First-principles data

formula & space group & system & functional & remark & result \\
\hline
baddeleyite-type hafnium oxide & - & molybdenum interstitial, M$_{tot}$ = 1 μ_B at q = -3, M$_{tot}$ = 0 μ_B at q = -4 & HISS & one charge is never the lowest (negative U) & mass-weighted displacement ΔQ between the charge states (-3/-4) 6.11 amu^½ Å; largest displacement of an atom between the charge states (-3/-4) 0.39 Å \\
beta-silicon nitride & - & gold interstitial, M$_{tot}$ = 1 μ_B at q = 0, M$_{tot}$ = 0 μ_B at q = -1 & DD-r2SCAN & - & mass-weighted displacement ΔQ between the charge states (0/-1) 1.27 amu^½ Å; largest displacement of an atom between the charge states (0/-1) 0.11 Å \\
α-quartz silica & P3$_{2}$21 & bismuth at the silicon position, M$_{tot}$ = 0 μ_B at q = +1, M$_{tot}$ = 1 μ_B at q = 0 & DFT-HSE06 & - & mass-weighted displacement ΔQ between the charge states (+1/0) 5.06 amu^½ Å; largest displacement of an atom between the charge states (+1/0) 0.53 Å \\
silicon-I & - & substitutional nickel dopant, M$_{tot}$ = 0 μ_B at q = 0, M$_{tot}$ = 1 μ_B at q = -1 & DFT-r2SCAN & the spin is unsure & mass-weighted displacement ΔQ between the charge states (0/-1) 2.28 amu^½ Å; largest displacement of an atom between the charge states (0/-1) 0.14 Å \\
wurtzite gallium nitride & - & complex formed by tin at the gallium position and a nitrogen monovacancy, M$_{tot}$ = 1 μ_B at q = +1, M$_{tot}$ = 0 μ_B at q = 0 & DFT-HSE06 & - & mass-weighted displacement ΔQ between the charge states (+1/0) 3.54 amu^½ Å; largest displacement of an atom between the charge states (+1/0) 0.23 Å \\